| crystal | space group | theory | theoretical E_g [eV] |
|---|---|---|---|
| TiIrP | P21/m | HSE | 0.00 |